Simulation summary

DFT-r2SCAN gives Ni2Al [Pnma] (on the lattice of Pd2Al) a calculated VBM–CBM gap of 0.0 eV.

PET-MAD-S 1.6+D3(BJ) (machine-learned potential) gives ZnO2 [Pa-3] (-3% uniaxial strain along [111]) an E(ε) − E(0) of 4.750 meV per atom and a stress along the uniaxial loading direction (positive for tension) of -5.227 GPa.

DFT-HSE06 predicts that Sn2As2Te5 [#164] (-1% biaxial strain in the (0001) plane) (remark: doubtful) has a calculated lowest direct band-gap energy E_dir of 0.318 eV.

DFT-r2SCAN predicts that NbMoSi2C4 [#156] (P3m1 order with 40% unlike pairs) has a calculated VBM–CBM gap of 0.0 eV.